Crystal & Theory & Highest principal lattice thermal conductivity (LTC) at 300 K from an r2SCAN phonon BTE calculation [W/m·K] \\
\hline
chalcopyrite LiInTe2 & r2SCAN+rVV10 & 5.25 \\